Computed values

We ran PBEsol on ZrSi2N4 (Pm, monoclinic) and found that its avg. distance from Zr to its 4 NNs is 2.019 Å.